OH⁻-induced splitting of the Si–N bond of the water-solvated silicon nitride cluster SiF3-NHSiH3, extra explicit waters: 3, etchant: 1 M, mechanism: associative by PBE0-D3(BJ)/SMD//B3LYP-D4 (remark: this method missed its lab check; in ωB97M-V/SMD it lies below a neighboring minimum, so is no barrier from that side) -> Gibbs energy of the third transition state relative to the separated reactants (H transfer, 25 °C) -22.9 kJ/mol